Computed values

r2SCAN+rVV10 run on LaPtPO (P-1) finished: E_f = -2.19 eV per atom
DFT-r2SCAN run on YPt intermetallic (Cmcm) finished: E_f = -1.34 eV per atom [experimental value: YPt (phase not stated): formation enthalpy -208 kJ/mol, or -1.078 eV/atom (298 K, high temperature calorimetry)]
DFT-r2SCAN run on Zn3Mo2N4 (P31m) finished: E_f = -0.20 eV per atom
DFT-r2SCAN run on V4Fe8Ga3Si (Pm-3m) finished: E_f = -0.21 eV per atom
DFT-r2SCAN run on zinc tungsten oxide Zn3WO5 (P-62c) finished: E_f = -1.59 eV per atom
DFT-r2SCAN run on YHfGe2N5 (C2/m) finished: E_f = -0.93 eV per atom
DFT-r2SCAN run on Cr2TiGeSe6 (Fdd2) finished: E_f = -0.80 eV per atom
DFT-r2SCAN run on Ti4CoIr intermetallic (P4_2/mmc) finished: E_f = -0.42 eV per atom